With r2SCAN, we obtain for MgZnGaPN4 (Pc) a direction-averaged hole mass m_h (harmonic mean) of 1.315 m₀, a G_VRH of 99.95 GPa, an E_Hill of 253.9 GPa, a mixing energy relative to Mg2GaPN4 and Zn2GaPN4 in the Pmn21 structure of -4.971 meV per atom, a Voigt-Reuss-Hill Poisson ratio ν_VRH of 0.270 and a polycrystalline longitudinal sound velocity of 8.181 km s⁻¹.
With LDA, we obtain for NaLiH2Se2 (Pnn2) (remark: doubtful) a direction-averaged hole mass m_h (harmonic mean) of 0.890 m₀.